Calculated properties

Formula  Method  Remark  Result
rock-salt MgO(100) covered by tetragonal Sn(101)  r²SCAN+rVV10  this method failed a lab check: work of separation  work of separation 0.412 J/m²
F-43m ZnS(110) on P-1 HfZrO4(001) [baddeleyite (001)], fit 2  r²SCAN+rVV10  -  work of separation 0.697 J/m²; shortest distance across 1.95 Å; interface dipole 0.269 eV
antifluorite Na₂Te(111) covered by cubic PdCu₃(111)  r²SCAN+rVV10  this method failed a lab check: work of separation  work of separation 0.885 J/m²
cubic AlP(110) covered by orthorhombic PbO(100)  r²SCAN+rVV10  -  work of separation 0.287 J/m²; shortest distance across 3.44 Å; interface dipole -0.287 eV
fcc Pt(111) covered by fcc Au(111)  r²SCAN+rVV10  -  work of separation 2.95 J/m²; shortest distance across 2.66 Å; contact potential -0.562 eV
cubic BaSnO₃(110) covered by monoclinic Pd₅B₂(111̄)  r²SCAN+rVV10  this method failed a lab check: work of separation  work of separation 1.99 J/m²
β-ZrMo₂O₈(201̄) covered by hexagonal BN(0001)  r²SCAN+rVV10  -  work of separation 0.234 J/m²; shortest distance across 2.94 Å; interface dipole -0.173 eV
eulytite-type Bi₄Ge₃O₁₂(100) covered by tetragonal SnO(001)  r²SCAN+rVV10  -  work of separation 0.516 J/m²; shortest distance across 2.04 Å; interface dipole -0.979 eV